Calculated properties

## alpha-PbO2-type stannic oxide, (001) slab, 13.1-Å-thick slab
LDA results
electron affinity χ: 7.01 eV
lab value: SnO2 (P42/mnm): electron affinity 4.45 eV

## 2H-tungsten telluride, freestanding sheet, 2-layer
rev-vdW-DF2 results
electron affinity χ: 3.85 eV

## Sb2SSeI2 (Pmc2_1), freestanding sheet, 1L nanosheet
PBE+D3(BJ) results
electron affinity χ: 4.35 eV

## diamond-cubic Ge (Fd-3m), (111) surface, 13.3 Å film, hydrogen-capped
HSEsol results
electron affinity χ: 3.97 eV

## GaAl2As3 (I-4m2), (100) surface, 8.0 Å film
PBE results
electron affinity χ: 4.16 eV

## bismuth oxyselenide (I4/mmm), (101) slab, 3.7-Å-thick slab
PBE results
electron affinity χ: 3.29 eV

## zirconium titanate (P2_12_12), (010) slab, 7.7-Å-thick slab
PBEsol results
electron affinity χ: 3.73 eV

## ZnSn3O4 (I4mm), freestanding sheet, 2-layer
B3LYP results
remark: doubtful
electron affinity χ: 3.01 eV

## InGa2PAs2 (P3m1), (11-20) slab, 6.1-Å-thick slab
PBEsol results
electron affinity χ: 4.79 eV

## bismuthinite (bismuth trisulfide) (Pnma), freestanding sheet, 2-layer
HSE06@PBE results
electron affinity χ: 3.99 eV

## hexagonal lanthanum(III) oxide (P-3m1), (0001) slab, 18.1-Å-thick slab
HSE06@PBE results
electron affinity χ: 0.92 eV
lab value: La2O3 (P-3m1): electron affinity 1.9 eV

## tetragonal zirconium oxide, (100) slab, 12.7-Å-thick slab
LDA results
electron affinity χ: 2.68 eV
lab value: ZrO2 (phase not stated): electron affinity 2.07 eV

## tin(II) sulfide (Pnma), (010) slab, 8.0-Å-thick slab
WC results
electron affinity χ: 4.07 eV
lab value: SnS (Pnma): electron affinity 3.65 eV (single crystal, 300 K, XPS and IPES)

## HfZr2Se6 (C2/m), freestanding sheet, 1L nanosheet
PBEsol results
electron affinity χ: 5.18 eV

## CuPt-ordered InGaSb2 (R3m), (11-20) surface, 9.1 Å film
PBE results
electron affinity χ: 3.95 eV

## HfSiC2 (R3m), (11-20) slab, 5.0-Å-thick slab
PBE results
electron affinity χ: 3.62 eV